First-principles data

RbNa₅Te₃ [Cmcm, #63] by r2SCAN+rVV10 => E_above_hull 38 meV per atom, cohesive energy 2.66 eV/atom, density 3.26 g/cm3, SOC-corrected formation energy -1.094 eV/atom
USnTe₄ [Cmc2₁, #36] by r2SCAN+rVV10 => mean atoms-in-molecules (AIM) charge on U 1.72 e, mean atoms-in-molecules (AIM) charge on Sn 0.70 e, mean atoms-in-molecules (AIM) charge on Te -0.61 e
(H3O)I·2H2O [Cc] by r2SCAN+rVV10 => conduction-band effective mass 0.35 m0
C₅H₉NO₂ [P2₁2₁2₁, #19] by r2SCAN+rVV10 => average Bader volume of C 7.3 Å³, average Bader volume of H 5.3 Å³, average Bader volume of O 17.4 Å³, average Bader volume of N 10.6 Å³